Computed values

formula	case	functional	remark	binding energy E_b of the fluorine 1s level with respect to the vacuum level of the surface without adsorbates (calibrated to one measured line) [eV]
Si(100)-(2×1), with one F on each dimer atom	F atom (in F4S, which has no bond to the surface; bonded to S; F-S 1.55 Å; one of 2 alike) of reacted SF6 (split into F4S (with no bond to the surface) and 2 × F (on Si)), coverage 0.85 per nm²	PBEsol ΔSCF on r2SCAN+rVV10 geometries	its lab check passed, but had no case like this; other products may be lower; less sure, as electrons probably drifted into a level that the hole pulls down	694.11